* NbPd$_{2}$Au in No. 166, fixed VPd$_{2}$Au cell: r²SCAN Debye temperature from elastic constants 286.6 K
* Li2CdSiTe4 in I-42m: PBEsol+D3(BJ) elastic constant C$_{13}$ 30.77 GPa, elastic constant C$_{33}$ 44.46 GPa, elastic constant C$_{44}$ 12.32 GPa, VRH Poisson's ratio 0.359, v$_{L}$ (polycrystal) 3.326 km/s, isotropic aggregate V$_{S}$ 1.559 km/s
* C$_{4}$H$_{5}$BrN$_{2}$O in No. 2, under an applied pressure of 1 GPa: HSE12+SOC computed E$_{g}$ (direct) 5.310 eV, m$_{h}$* (harmonic average over directions) 2.646 mₑ
* In$_{3}$Ga$_{4}$NAs$_{6}$ in No. 160: r²SCAN near-Fermi-level density of states (DOS, window half-width ≈ 0.4 eV) 0.085 states/eV per atom
* ZrWCoSi$_{2}$ in No. 119, -1.5% equibiaxial strain in (001): r²SCAN near-Fermi-level density of states (DOS, window half-width ≈ 0.2 eV) 0.588 states/eV per atom, DOS spin polarization near E$_{F}$ -12.57 %, highest spin moment of any atom 1.516 Bohr magnetons
* Ge$_{4}$TeF$_{6}$ in No. 146: r2SCAN+rVV10 cell volume per atom 18.9 Å3/atom
* Nb5Ag in Cmmm, +1.6% uniaxial strain along [001]: SevenNet-l3i5 (machine-learned potential) strain energy per atom 0.680 meV/atom, σ (uniaxial, tension positive) 0.752 GPa
* GaBiSe$_{2}$ in No. 166: HSE06 computed band gap E$_{g}$ 0.00 eV